1. zinc-blende InP (space group F-43m), Ir on In's site, charge +2: r²SCAN q_Bader(P) averaged over 4 atoms 2.3 Å from the defect center -0.46 e, q_Bader(In) averaged over 8 atoms 4.1 Å from the defect center 0.81 e, q_Bader(In) averaged over 3 atoms 4.2 Å from the defect center 0.81 e
2. Ti (space group P6₃/mmc, No. 194), P diffusing interstitially, at the highest saddle for diffusion in three dimensions, P next to 6 Ti, host Ti displaced off the lattice sites: r²SCAN q_Bader(P) -1.95 e, Bader atomic volume of phosphorus 21.7 Å³
3. titanium nitride (Ti₂N) (space group P4₂/mnm, No. 136), P diffusing interstitially, at rest P takes a site of N and pushes that atom out, at the highest saddle for diffusion in three dimensions, P next to 6 Ti and 1 N, host N displaced off the lattice sites: r²SCAN q_Bader(P) -1.74 e, Bader atomic volume of phosphorus 19.3 Å³
4. 2H-MoS₂ (space group P6₃/mmc, No. 194), Cl substituting for S paired with P substituting for S (ClS–PS), 2H polytype, at the measured lattice, charge 0, atom: P with 3 Mo at 2.43 Å, part of the defect: r²SCAN ground-state Bader charge of P -0.40 e
5. zinc-blende GaP, N substituting for P paired with O substituting for P (NP–OP), charge -1: r²SCAN P Bader charge (one atom, 3.5 Å from the defect center) -0.82 e, Ga Bader charge (one atom, 3.8 Å from the defect center) 1.03 e, Ga Bader charge (one atom, 3.9 Å from the defect center) 0.79 e, P Bader charge (one atom, 4.1 Å from the defect center) -0.81 e, Ga Bader charge (one atom, 4.1 Å from the defect center) 0.98 e, Ga Bader charge (one atom, 4.3 Å from the defect center) 0.78 e